First-principles data

formula	symmetry	theory	maximum Stoner product Iχ_0
cubic MgNi4Zr	No. 216	linear response in LDA	0.56
orthorhombic MoPt2	No. 71	linear response in LDA	0.50